Simulation summary

C12H12O4 in C2/m was studied in r2SCAN+rVV10, where its ΔHf equals -0.11 eV per atom.
HoAuAl in Pnma was studied in r2SCAN, where its ΔHf equals -0.89 eV per atom.
CaY4Ag5 in P4/mmm was studied in r2SCAN, where its ΔHf equals -0.31 eV per atom.
La2Zn4GeSi3 in P-4m2 was studied in r2SCAN, where its ΔHf equals -0.46 eV per atom.
Within r2SCAN+rVV10, Cs2Rb3Cl5 in C2/m is found to have a ΔHf of -2.25 eV per atom.
Sc2CoPdGa4 in Amm2 was studied in r2SCAN, where its ΔHf equals -0.64 eV per atom.
Y8Ge3BiTe4 in R-3m was studied in r2SCAN+rVV10, where its ΔHf equals -1.43 eV per atom.
Within r2SCAN, ZrCo4Ga in F-43m is found to have a ΔHf of -0.20 eV per atom.